Simulation summary

crystal & space group & theory & calculated largest gap near EF [eV] & calculated ε(lowest unoccupied) − ε(highest occupied) [eV] \\
\hline
IrN2 (iridium nitride) & No. 14 & r²SCAN+rVV10 & 0.502 & 0.502 \\